cubic W in Pm-3n, cubic, magnesium at a substitutional site (12-fold site), site fraction 1/32 by PBEsol => density of states within about 0.4 eV of the Fermi energy 0.486 states/eV per atom
hexagonal SrMgCu₂ in P6₃/mmc, hexagonal, neutral interstitial copper, 32-site supercell by HISS => density of states within about 0.4 eV of the Fermi energy 0.390 states/eV per atom
FePt2Ni in P4/mmm, Sn substituting for Ni, 1 in 8 by PBEsol => density of states within about 0.4 eV of the Fermi energy 0.988 states/eV per atom, spin polarisation in the vicinity of the Fermi level -56.75 %, largest local magnetic moment (spin contribution) 3.105 μB
Mg2Sc6O in Fm-3m, Ca substituting for Mg, 1 in 8 by HSE06 => density of states within about 0.4 eV of the Fermi energy 0.759 states/eV per atom
KV3Sb5 in P6/mmm, As substituting for Sb (3-fold site), 1 in 15 by r2SCAN+SOC => density of states within about 0.4 eV of the Fermi energy 0.559 states/eV per atom
hexagonal LuCuSi in P6₃/mmc, hexagonal, substitutional yttrium on the lutetium site, site fraction 1/8 by SOGGA => density of states within about 0.4 eV of the Fermi energy 0.408 states/eV per atom
tetragonal Ba₃MgAg₂ in P4/mmm, tetragonal by PBEsol => density of states within about 0.4 eV of the Fermi energy 0.883 states/eV per atom
orthorhombic Ta₃Mo in Pmma, orthorhombic by r2SCAN+SOC => density of states within about 0.4 eV of the Fermi energy 0.936 states/eV per atom
Ni2Ge in P63/mmc, Al substituting for Ni (14-fold site), 25% Al by PBEsol => density of states within about 0.4 eV of the Fermi energy 0.367 states/eV per atom
monoclinic Ca₂PdNiAs₄ in Pm, monoclinic by LDA => density of states within about 0.4 eV of the Fermi energy 0.389 states/eV per atom
Ni2Si in Pmmn by PBEsol => density of states within about 0.4 eV of the Fermi energy 0.464 states/eV per atom
rhombohedral Sr₄MgIn₃ in R-3m, rhombohedral by PBEsol+D3(BJ) => density of states within about 0.4 eV of the Fermi energy 0.640 states/eV per atom
tetragonal Pd₅CuSe₈ in I-4m2, tetragonal, neutral vacant palladium site (4-fold site), 28-site supercell by r2SCAN+SOC => density of states within about 0.4 eV of the Fermi energy 0.472 states/eV per atom
Co3CuAu5In6 in Cm, close pair by HISS => density of states within about 0.4 eV of the Fermi energy 0.213 states/eV per atom, spin polarisation in the vicinity of the Fermi level -13.15 %, largest local magnetic moment (spin contribution) 1.988 μB
hexagonal Ti₄AuZnC₂ in P-6m2, hexagonal, substitutional tin on the zinc site, site fraction 1/4 by HSE12s => density of states within about 0.4 eV of the Fermi energy 0.450 states/eV per atom
orthorhombic Pt₃Cu in Cmmm, orthorhombic, neutral vacant copper site, 32-site supercell by HSE06 => density of states within about 0.4 eV of the Fermi energy 0.621 states/eV per atom
hexagonal Ta₃AlC₂ in P6₃/mmc, hexagonal, substitutional germanium on the carbon site, site fraction 1/16 by rev-vdW-DF2 => density of states within about 0.4 eV of the Fermi energy 0.227 states/eV per atom
orthorhombic Ti₅Si₂Bi in Fmmm, orthorhombic, substitutional lead on the silicon site, site fraction 1/8 by HSE06 => density of states within about 0.4 eV of the Fermi energy 0.654 states/eV per atom
orthorhombic TiNb₂C in Pmn2₁, orthorhombic by PBEsol => density of states within about 0.4 eV of the Fermi energy 0.636 states/eV per atom, enthalpy of mixing ΔH_mix from the Pmmn end members Nb₃C and Ti₃C -6.656 meV/atom
cubic LaCu₅ in F-43m, cubic by PBEsol => density of states within about 0.4 eV of the Fermi energy 0.461 states/eV per atom
W2MoVSe8 in Pmm2 by r2SCAN (remark: doubtful: a missing or small moment may come from starting with too little spin, or none) => density of states within about 0.4 eV of the Fermi energy 0.336 states/eV per atom
tetragonal HfTi₂NbN₄ in P4mm, tetragonal, substitutional tin on the titanium site (site 1 of 2), site fraction 1/8 by rev-vdW-DF2 => density of states within about 0.4 eV of the Fermi energy 0.398 states/eV per atom
tetragonal BaIrNiAs₂ in I-4m2, tetragonal, neutral interstitial nickel, 25-site supercell by HSE06 => density of states within about 0.4 eV of the Fermi energy 0.358 states/eV per atom
tetragonal YNpSb₂ in P4/mmm, tetragonal by PBEsol => density of states within about 0.4 eV of the Fermi energy 1.916 states/eV per atom, spin polarisation in the vicinity of the Fermi level 91.19 %, isotropic shear modulus μ (Hill approximation) 31.94 GPa, E_VRH 82.59 GPa, largest local magnetic moment (spin contribution) 3.597 μB, enthalpy of mixing ΔH_mix from the Fm-3m end members NpSb and YSb 6.522 meV/atom